DFT results

* Ba4Bi2S(010) surface (space group C2/m), 9.6 Å film: r2SCAN+SOC electron affinity (EA) 1.91 eV
* SbAlTe3 (space group P-1), (001) surface, 21.5 Å film: N12-SX electron affinity (EA) 4.06 eV
* BeTl2GeTe4(001) surface (space group I-42m), 16.4 Å film: r2SCAN electron affinity (EA) 4.54 eV
* ErSF(100) surface (space group P4/nmm), 3.7 Å film: v2-sregTM (remark: not the ground state) electron affinity (EA) 5.58 eV
* ZrF4 (zirconium tetrafluoride) (space group Ccce), atomically thin sheet, 1 layer: r2SCAN+D3(BJ) electron affinity (EA) 4.04 eV
* In2F3 (space group C2/m), (010) surface, 8.6 Å film: PBEsol electron affinity (EA) 3.83 eV
* CsInBr3(001) surface (space group P-1), 8.7 Å film: PBEsol electron affinity (EA) 2.99 eV
* CsLiSnCl6(11-20) surface (space group P312), 13.0 Å film: sX-LDA electron affinity (EA) 4.77 eV
* LaTl5Te4(100) surface (space group C2/m), 9.9 Å film: TASK electron affinity (EA) 1.50 eV
* Rb3AuSn4(100) surface (space group Pmmn), 10.6 Å film: r2SCAN electron affinity (EA) 2.86 eV
* TlSe-type InGaTe2(100) surface, 12.4 Å film: HSE06 electron affinity (EA) 4.78 eV
* CsKSiH6(110) surface (space group F-43m), 8.6 Å film: PBEsol electron affinity (EA) 2.24 eV
* CaBiO2I(100) surface (space group I4mm), 4.0 Å film: HISS+SOC electron affinity (EA) 3.07 eV
* Ca2B2SiO7 (space group P-421m), (100) surface, 10.6 Å film: r2SCAN+D4 electron affinity (EA) 0.88 eV
* Cd2SnO4 (cadmium stannate) (space group C2/m), (010) surface plane, 8.2 Å film: r2SCAN+rVV10 electron affinity (EA) 4.85 eV
* Cs2Sb(110) surface (space group Pnma), 8.8 Å film: r2SCAN electron affinity (EA) 1.25 eV
* AlCl3 (aluminum chloride) (space group R-3), atomically thin sheet, 4 layers: HLE17 electron affinity (EA) 3.52 eV
* LaAs2 (lanthanum diarsenide) (space group P2_1/c), (001) surface plane, 15.2 Å film: r2SCAN electron affinity (EA) 3.28 eV
* CuIrS2, slab model of the (11-20) surface, about 14 Å thick (on the ordered crystal's own axes), with Rh for the outermost Ir: HSE06 electron affinity (EA) 4.80 eV
* Hg3ZnSe2Te2 (space group R3m), (11-20) surface, 6.6 Å film: AM05 electron affinity (EA) 3.96 eV
* Li4SrAs2(11-20) surface (space group R-3m), 10.9 Å film: mBEEF electron affinity (EA) 2.64 eV
* LaCuO3 (space group Pbcm), (010) surface, 12.6 Å film: WC electron affinity (EA) 4.12 eV
* RbGaPH(11-20) surface (space group P3m1), 7.9 Å film: MS1 electron affinity (EA) 1.58 eV
* YInI6, neutral Y-on-In antisite in a sheet, 32-atom cell: HSE06 electron affinity (EA) 4.38 eV
* ScGaO3(001) surface (space group C2/c), 7.9 Å film: PBEsol electron affinity (EA) 3.28 eV
* K2AgVS4(010) surface (space group Fddd), 6.4 Å film: PBEsol electron affinity (EA) 3.44 eV
* WSSe (space group Pm), atomically thin sheet, 4 layers: rev-vdW-DF2 (remark: doubtful) electron affinity (EA) 4.20 eV
* AlSiO3, slab model of the (10-10) surface, about 8 Å thick (on the ordered crystal's own axes): HSE06 electron affinity (EA) 1.70 eV
* half-Heusler ScNiSb(110) surface, 10.7 Å film: LDA electron affinity (EA) 3.79 eV
* BaHOBr (space group Pnma), (010) surface, 10.8 Å film: r2SCAN+rVV10 electron affinity (EA) 1.07 eV
* ZnInNO(100) surface (space group Pca2_1), 8.8 Å film: PBEsol electron affinity (EA) 4.94 eV
* ZrSnS4, Sn_Zr^0 in a sheet, 36-atom cell: PBEsol electron affinity (EA) 5.53 eV